Computed values

According to transition-state theory on rev-vdW-DF2//r²SCAN+rVV10, the reaction TiI4 → TiI3* + I* at a full inhibitor layer of butanethiol (bound by BuSH → C4H9S* + ½ H2; 5.7 per nm²) on bare (0001) face of ruthenium (1.57 nm² periodic slab, gas held at 10 Pa) (remark: not checked against measurements; from a constrained structure, not a true saddle; its electronic state is in doubt; the final products' energy is unknown; the inhibitors move aside, over an unknown barrier; the top may be a constrained point on the way into the layer; with estimated vibrations) has a log10 of net reaction events per site per second at 250 °C, disregarding competing reactions of -36.8, a log10 of net reaction events per site per second at 400 °C, disregarding competing reactions of -28.8 and a log10 of net reaction events per site per second at 550 °C, disregarding competing reactions of -23.7.
At the transition-state theory on r²SCAN+rVV10 level, tetrakis(dimethylamido)hafnium adsorbed on a full inhibitor layer of isopropanol (bound by iPrOH → C3H7O* + ½ H2; 3.4 per nm²), less one molecule per cell, on bare (111) face of copper (1.48 nm² surface unit cell) (remark: not checked against measurements; with estimated vibrations) shows an Arrhenius activation energy of molecular desorption at 250 °C of 0.88 eV, a log10(ν_des / s⁻¹) for desorption of the intact molecule at 250 °C of 19.1, a base-10 logarithm of the rate constant for desorption of the intact molecule in s⁻¹ at 150 °C of 8.6, a base-10 logarithm of the rate constant for desorption of the intact molecule in s⁻¹ at 250 °C of 10.6 and a base-10 logarithm of the rate constant for desorption of the intact molecule in s⁻¹ at 350 °C of 12.0.
According to optB88-vdW//r²SCAN+rVV10, the reaction MoCl5 → MoCl4* + Cl* at a full inhibitor layer of isopropanol (bound by iPrOH → C3H7O* + ½ H2; 5.0 per nm²) on clean (100)-oriented TiN surface (1.78 nm² surface unit cell) (remark: not checked against measurements; from a constrained structure, not a true saddle; the adsorbed precursor is ionized, so this holds only at about one per cell) has a ΔE‡ (from the adsorbed state) of 0.46 eV.
At the HSE06-D3(BJ)//r²SCAN+rVV10 level, HfCl4 adsorbed on a full inhibitor layer of CF3COOH (bound by CF3COOH + OH* → C2O2F3* + H2O; 4.2 per nm²) on amorphous HfO2 with 6.7 OH/nm² (1.19 nm² surface unit cell) (remark: not checked against measurements; one patch of a glass that a learned potential made) shows a molecular ΔE_ads (negative for binding) of -0.52 eV.